First-principles data

When interstitial F diffusion in RuAl (No. 221) is calculated with PBEsol + harmonic transition-state theory on rescaled r²SCAN geometries and vibrations (remark: not checked against measurements; rough, as the barrier is comparable to kT; most of the impurity would be trapped at vacancies, so a measured diffusivity would be lower), the log10 diffusivity (m²/s, T = 100 °C) is -8.5, the log10 diffusivity (m²/s, T = 400 °C) is -8.0, the log10 diffusivity (m²/s, T = 800 °C) is -7.8, the activation energy for diffusion from the Arrhenius slope at 400 °C is 0.08 eV and the base-10 logarithm of the Arrhenius prefactor for diffusion in m²/s at 400 °C is -7.4.
We ran transition-state theory with Eckart tunneling on ωB97M-V//ωB97X-D3(BJ) on the gas-phase conversion of BCl3 to BCl2SiHCl2 via silylation by SiH2Cl2 with release of HCl (remark: not checked against measurements) and found that its log10 k_HPL at 100 °C (k in cm³/molecule/s) is -40.7, its log10 k_HPL at 200 °C (k in cm³/molecule/s) is -35.1, its log10 k_HPL at 300 °C (k in cm³/molecule/s) is -31.5 and its log10 k_HPL at 400 °C (k in cm³/molecule/s) is -28.8.
When gaseous MoHF2 (name: difluorohydridomolybdenum) is calculated with CCSD(T)//ωB97X-D3(BJ) (remark: not checked against measurements), the vertical ionization potential is 9.35 eV, the adiabatic ionization potential is 9.00 eV, the VEA is 0.87 eV, the EA_adiab is 1.40 eV and the anion VDE is 2.11 eV.
We ran rev-vdW-DF2 with spin-orbit coupling on a 0°-aligned SnS2-on-GaSe heterobilayer in the AbbA CaB registry (stacking notation starts at the bottom, capitals mark anions, common in-plane lattice imposed on the layers) (remark: not checked against measurements) and found that its calculated band gap is 0.46 eV.